Calculated properties

| Compound | System | Theory | Remark | Result |
|---|---|---|---|---|
| amorphous phase of In-Ga-Zn-O with 3:1:2 cation stoichiometry | O atom (neighbours In at 2.07 Å (which has 6 O), In at 2.13 Å (6 O), In at 2.15 Å (6 O)), defect-free, quenched sample 5, 1 eV broadening, energy scale calibrated to ZnO's measured peak | r2SCAN with a full core hole | not checked against measurements; a learned potential made the glass | O K-edge σ_abs at peak 1 of 2 0.98 Mb; O K-edge XAS intensity at the top of peak 2 of 2 (as a cross section) 0.73 Mb |
| amorphous In-Ga-Zn oxide (In:Ga:Zn = 3:2:1) | O atom (of a hydroxyl; neighbours In at 2.07 Å (which has 5 O), In at 2.14 Å (6 O); H at 0.976 Å; 0.98 Å from the defect) at interstitial H (charge +1; as a hydroxyl; nearest metals In at 2.6 Å, Ga at 2.6 Å, In at 2.8 Å, In at 3.1 Å and In at 3.1 Å), 1 eV broadening, energy scale calibrated to ZnO's measured peak | r2SCAN with a full core hole | not checked against measurements; a learned potential made the glass; includes a lasting rearrangement of the glass | O K-edge σ_abs at peak 1 of 2 1.29 Mb; O K-edge XAS intensity at the top of peak 2 of 2 (as a cross section) 0.46 Mb |
| amorphous GaZnO_x (Ga/Zn = 2/1) | O atom (neighbours Ga at 1.81 Å (which has 4 O), Ga at 1.84 Å (5 O), Zn at 2.06 Å (4 O)), defect-free, quenched sample 8, 1 eV broadening, energy scale calibrated to ZnO's measured peak | r2SCAN with half a core hole | not checked against measurements; a learned potential made the glass | O K-edge peak absorption cross section (single peak) 1.25 Mb |
| amorphous InZnO_x (In/Zn = 1/1) | O atom (neighbours Zn at 2.04 Å (which has 5 O), In at 2.11 Å (6 O), In at 2.18 Å (3 O), In at 2.23 Å (6 O); 3.4 Å from the defect) at an O vacancy (charge 0; the missing O was bonded to 2 In and 2 Zn; nearest metals In at 1.4 Å, Zn at 1.7 Å, In at 2.6 Å, Zn at 2.7 Å and Zn at 3.0 Å), 1 eV broadening, energy scale calibrated to ZnO's measured peak | LAK with a full core hole on r2SCAN geometries | not checked against measurements; a learned potential made the glass; it may ionize in a larger cell | O K-edge σ_abs at peak 1 of 2 1.09 Mb; O K-edge XAS intensity at the top of peak 2 of 2 (as a cross section) 0.68 Mb |